DFT results

optB88-vdW//r2SCAN+rVV10 run on amorphous MoO3 with 4.1 OH per nm² (a model of molybdenum's native oxide), bis(ethylcyclopentadienyl)ruthenium adsorbed on a full inhibitor layer of aniline (bound by aniline + OH* → C6H6N* + H2O; 2.7 per nm²), less one molecule per cell,, 1.46 nm² cell (remark: not checked against measurements; one patch of a glass that a learned potential made) finished: adsorption energy for molecular (undissociated) adsorption, negative if favorable = -1.25 eV
transition-state theory on r2SCAN+rVV10 run on unpassivated (010)-oriented NiSi (Pnma axes, with b the smallest lattice constant), bis(ethylcyclopentadienyl)ruthenium adsorbed on a full inhibitor layer of aniline (bound by aniline → C6H6N* + H*; 2.7 per nm²), 1.13 nm² surface unit cell (remark: not checked against measurements; the slab has a lower form; with estimated vibrations) finished: Arrhenius E_des for intact molecular desorption at 250 °C = 0.87 eV, log10(A_des / s⁻¹) for molecular desorption at 250 °C = 18.2, lg(k_des/s⁻¹), molecular desorption, T = 150 °C = 7.9, lg(k_des/s⁻¹), molecular desorption, T = 250 °C = 9.9, lg(k_des/s⁻¹), molecular desorption, T = 350 °C = 11.2
transition-state theory on r2SCAN+rVV10 run on bare W(110) slab, reaction Hf(NMe2)4 → C8H23HfN4* + H* (by C-H scission; Hf(NMe2)4 = tetrakis(dimethylamido)hafnium) at a full inhibitor layer of phenol (bound by phenol → C6H5O* + ½ H2; 2.7 per nm²), 1.48 nm² surface unit cell, gas-phase pressure of 10 Pa (remark: not checked against measurements; a product has no bond to the surface, and might desorb; with estimated vibrations) finished: log10 of the rate constant of the reverse reaction in s⁻¹ at 250 °C = 11.2
transition-state theory on optB88-vdW//r2SCAN+rVV10 run on bare Mo(110), MoO2Cl2 adsorbed on a full inhibitor layer of hexanethiol (bound by HexSH → C6H13S* + ½ H2; 5.9 per nm²), 1.54 nm² cell (remark: not checked against measurements; it binds more strongly between the inhibitors; with estimated vibrations) finished: Arrhenius E_des for intact molecular desorption at 400 °C = 0.55 eV, lg(k_des/s⁻¹), molecular desorption, T = 250 °C = 11.1, lg(k_des/s⁻¹), molecular desorption, T = 400 °C = 12.3, lg(k_des/s⁻¹), molecular desorption, T = 550 °C = 13.0
transition-state theory on rev-vdW-DF2//r2SCAN+rVV10 run on amorphous HfO₂ with 6.7 OH per 100 Å² of surface, reaction MoCl5 → MoCl4* + Cl* at a full inhibitor layer of acetylacetone (enol) (bound by Hacac + OH* → C5H7O2* + H2O; 3.3 per nm²), less one molecule per cell,, 1.19 nm² surface unit cell, gas-phase pressure of 10 Pa (remark: not checked against measurements; from a constrained structure, not a true saddle; one patch of a glass that a learned potential made; other bonds change too; the inhibitors move aside, over an unknown barrier; the top may be a constrained point on the way into the layer; with estimated vibrations) finished: log10 of the rate constant of the reverse reaction in s⁻¹ at 400 °C = 5.2
ωB97M-V//r2SCAN+rVV10 run on (0001) surface of β-Si₃N₄ bearing 6.0 Si-H bonds and 6.0 NH groups per square nanometer, reaction Ru(tmm)(CO)3 → Ru(tmm)(CO)2* + CO (Ru(tmm)(CO)3 = tricarbonyl(trimethylenemethane)ruthenium), 1.50 nm² surface unit cell (remark: r2SCAN+rVV10 missed its lab check on barriers; from a constrained structure, not a true saddle) finished: activation energy Ea referenced to the adsorbed state = 1.29 eV, ΔE‡ relative to the separated reactants = 0.70 eV
optB88-vdW//r2SCAN+rVV10 run on Si(100)-(2×1), with one NH2 and one H on each dimer, and every NH2 on the same side of the row, reaction N-H* + Ru(EtCp)2 → N-Ru(EtCp)* + EtCpH (Ru(EtCp)2 = bis(ethylcyclopentadienyl)ruthenium) at a full inhibitor layer of butanethiol (bound by BuSH + NH2* → C4H9S* + NH3; 3.4 per nm²), less one molecule per cell,, 1.18 nm² cell (remark: not checked against measurements) finished: ΔE‡ relative to the separated reactants = 1.84 eV, reaction energy to the adsorbed products, relative to the separated reactants = 1.11 eV, ΔEr for non-interacting reactants going to non-interacting products = 1.41 eV
transition-state theory on optB88-vdW//r2SCAN+rVV10 run on bare Ru(0001) slab, reaction Ru(EtCp)2 → C14H17Ru* + H* (by C-H scission; Ru(EtCp)2 = bis(ethylcyclopentadienyl)ruthenium) at a full inhibitor layer of (tert-butyl)(dimethylamino)dimethylsilane (bound by SiMe2(tBu)(NMe2) → SiC8H20N* + ½ H2; 1.9 per nm²), 1.57 nm² surface unit cell, gas-phase pressure of 10 Pa (remark: not checked against measurements; an unconfirmed saddle; the inhibitors move aside, over an unknown barrier; with estimated vibrations) finished: Arrhenius activation energy at 250 °C, relative to the adsorbed state = 1.86 eV, lg(k/s⁻¹) for the reaction starting from the adsorbed state, 250 °C = -5.1, log10 of the rate constant of the reverse reaction in s⁻¹ at 250 °C = 6.9, log10 of the reactive sticking probability at 250 °C = -14.3